DFT (r2SCAN) gives Al on the W site at the (114)[1-10] symmetric tilt grain boundary in C11b WSi<sub>2</sub> (one solute atom per 0.82 nm²) (remark: not checked against measurements) a segregation energy from a substitutional site in bulk WSi2 (negative if bound) (most stable site) of -2.02 eV.